DFT results

| compound | theory | remark | ΔE of reaction with adsorbates at infinite separation [eV] |
|---|---|---|---|
| the reaction CHC(O)O* + O* → CC(O)O* + OH* on Ru(10-15) | optB88-vdW//rev-vdW-DF2 | not checked against measurements | -0.21 |